{"formula": "Al1 Cu4 Pt2", "sg": "C2/m", "xc": "EAM (force field)", "remark": "doubtful: it relaxed to a cell whose proportions differ from the given one's by over 8%", "atomic volume [Å³ per atom]": 12.8}
{"formula": "brookite titanium(IV) oxide", "sg": "Pbca", "case": "+1.5% biaxial strain parallel to (001), zero out-of-plane strain", "xc": "r²SCAN", "harmonic average of the effective mass of holes over crystal directions [m₀]": 1.579, "elastic strain energy [meV/atom]": 6.636, "mean in-plane normal stress in the tension-positive convention [GPa]": 6.950, "expt.": "unstrained TiO2 (anatase, I41/amd): hole mass 0.8 m_e (298 K)"}